compound  space group  theory  formation energy [eV/atom]
Ca3Y4Te5Br8  C2/m  r2SCAN meta-GGA  -2.00
cesium beryllium cobalt selenide Cs2BeCo2Se4  P42/nnm  r2SCAN meta-GGA  -0.86